First-principles data

When initially bare Cu(110), after adsorbing 16.7 Br per nm² (0.72 nm² cell) is calculated with r2SCAN+rVV10 (remark: a rebuilt layer, which a real surface needn't reach; from a provisional projection), the initial-state average ICOHP of the back bonds to Cu left unbroken, for surface Cu that gains 2 added Br neighbours is -0.87 eV and the avg. ICOHP (Cu–Cu back bonds, intact), after modification, surface Cu bound to 2 added Br is -0.77 eV.